DFT results

| Formula | Symmetry | Method | b-axis refractive index at 589 nm | Refractive index along the a axis at 589 nm | Refractive index n for 589 nm light polarised normal to (001) |
|---|---|---|---|---|---|
| Pu2NI3 | C2/m | r2SCAN+rVV10 shifted to the HSE06 gap | 2.33 | 2.53 | 2.62 |